Computed values

Task: estimate the r²SCAN result for a slab cut parallel to the (100) plane of C$_4$Hf$_5$N (about 11 Å thick ({310} on the underlying cubic axes), with Si for the outermost C).
Answer: density of states within about 0.2 eV of the Fermi level 0.173 states/eV per atom

Task: estimate the BEEF-vdW result for La$_2$Y$_3$ (#166).
Answer: density of states within about 0.2 eV of the Fermi level 1.411 states/eV per atom

Q: What does HISS give for CoIr$_8$(100) surface (#139) (4.0 Å film)?
A: The density of states within about 0.2 eV of the Fermi level is 0.525 states/eV per atom, the spin polarisation near the Fermi level is 2.17 % and the largest spin moment on one atom is 2.436 μB.

Q: What does HSE06 give for a slab cut parallel to the (010) plane of ScZn$_3$Zr (about 13 Å thick (on the ordered crystal's own axes))?
A: The density of states within about 0.2 eV of the Fermi level is 0.536 states/eV per atom.

Task: estimate the HSE03 result for FeIr$_2$Rh(100) surface (#139) (7.6 Å film).
Answer: density of states within about 0.2 eV of the Fermi level 0.671 states/eV per atom, spin polarisation near the Fermi level -15.40 % and largest spin moment on one atom 3.624 μB

Task: estimate the mBEEF result for NiSb$_2$Sn(11$\bar{2}$0) surface (#156) (4.1 Å film).
Answer: density of states within about 0.2 eV of the Fermi level 0.711 states/eV per atom

Q: What does LDA give for FeNiPt$_2$(100) surface (#119) (9.3 Å film)?
A: The density of states within about 0.2 eV of the Fermi level is 1.254 states/eV per atom, the spin polarisation near the Fermi level is -41.95 % and the largest spin moment on one atom is 3.061 μB.

Task: estimate the PBEsol result for AgRh$_2$Sn$_4$(10$\bar{1}$1) surface (#166) (10.9 Å film).
Answer: density of states within about 0.2 eV of the Fermi level 0.632 states/eV per atom

Q: What does r2SCAN-L give for Fe$_2$MoPt$_3$ (#123)?
A: The density of states within about 0.2 eV of the Fermi level is 0.617 states/eV per atom, the spin polarisation near the Fermi level is -21.18 % and the largest spin moment on one atom is 3.041 μB.

Q: What does WC give for FeGa$_2$Y$_8$(100) surface (#12) (8.5 Å film)?
A: The density of states within about 0.2 eV of the Fermi level is 0.882 states/eV per atom.

Task: estimate the HSE06 result for the (100) surface of YScAs (P4/nmm) (4.1 Å film).
Answer: density of states within about 0.2 eV of the Fermi level 0.886 states/eV per atom

Task: estimate the r²SCAN result for As$_2$CuPdSr$_2$(11$\bar{2}$0) surface (#187) (4.2 Å film) (remark: doubtful).
Answer: density of states within about 0.2 eV of the Fermi level 0.719 states/eV per atom

Q: What does r2SCAN+rVV10 give for Fe$_4$Hf$_5$Mn (#123)?
A: The density of states within about 0.2 eV of the Fermi level is 0.317 states/eV per atom and the spin polarisation near the Fermi level is -49.68 %.

Q: What does BEEF-vdW give for Au$_6$CuIn$_2$(110) surface (#136) (12.5 Å film)?
A: The density of states within about 0.2 eV of the Fermi level is 0.327 states/eV per atom.

Task: estimate the PBEsol+D3(BJ) result for a slab cut parallel to the (110) plane of F$_6$K$_2$NaZn (about 9 Å thick, with Cl for the outermost F).
Answer: density of states within about 0.2 eV of the Fermi level 0.134 states/eV per atom

Q: What does PBEsol give for AuCZr$_2$(100) surface (#63) (8.1 Å film)?
A: The density of states within about 0.2 eV of the Fermi level is 0.676 states/eV per atom.

Task: estimate the r²SCAN result for HfNiPd(110) surface (#107) (4.6 Å film).
Answer: density of states within about 0.2 eV of the Fermi level 0.652 states/eV per atom

Task: estimate the PBEsol result for Pt$_8$Ta(110) surface (#139) (11.8 Å film).
Answer: density of states within about 0.2 eV of the Fermi level 0.985 states/eV per atom

Q: What does r²SCAN give for RhRuTi$_2$(110) surface (#225) (8.6 Å film)?
A: The density of states within about 0.2 eV of the Fermi level is 0.591 states/eV per atom.

Task: estimate the vdW-DF3-opt1 result for Ag8Cu (P-1).
Answer: density of states within about 0.2 eV of the Fermi level 0.255 states/eV per atom

Q: What does r2SCAN+D4 give for CdLi$_2$Tl(110) surface (#216) (4.8 Å film)?
A: The density of states within about 0.2 eV of the Fermi level is 0.344 states/eV per atom.

Q: What does PBEsol give for Ag$_3$BaIn(100) surface (#107) (5.0 Å film)?
A: The density of states within about 0.2 eV of the Fermi level is 0.498 states/eV per atom.

Q: What does HSE06 give for Al$_4$Ir$_2$NiPt(110) surface (#99) (8.3 Å film) (remark: doubtful)?
A: The density of states within about 0.2 eV of the Fermi level is 0.281 states/eV per atom.

Q: What does HSE06 give for LaRuSi$_2$(010) surface (#11) (6.1 Å film)?
A: The density of states within about 0.2 eV of the Fermi level is 0.299 states/eV per atom.